Computed values

a single Ag adatom on bare AlN(10-10) by r2SCAN+rVV10 => adatom–N bond length (shortest) at the most stable site 2.23 Å, vertical adatom height in the most favourable adsorption site, referenced to the clean surface's outermost atom 1.79 Å, Bader charge at the most stable site -0.13 e, abs(m<sub>s</sub>) of the adatom from Hirshfeld partitioning, lowest-energy adsorption site 0.52 Bohr magnetons
single Cu adatom on θ-TaN(0001), with a full layer of NH in the places of the next N by rev-vdW-DF2 (remark: an idealized termination) => shortest adatom–N bond length at the saddle point of the hop with the lowest activation energy 2.12 Å, height above the topmost atom of the clean surface at the saddle point of the lowest-barrier hop 0.29 Å, Bader charge at the saddle point of the lowest-barrier hop 0.41 e, absolute Hirshfeld spin moment of the adatom at the saddle point of the easiest hop 0.00 Bohr magnetons
a single Si adatom on bare TiN(100) by r2SCAN+rVV10 => shortest adatom–N bond length at the saddle point of the hop with the lowest activation energy 2.05 Å, height above the topmost atom of the clean surface at the saddle point of the lowest-barrier hop 1.59 Å, Bader charge at the saddle point of the lowest-barrier hop 0.47 e, absolute Hirshfeld spin moment of the adatom at the saddle point of the easiest hop 0.00 Bohr magnetons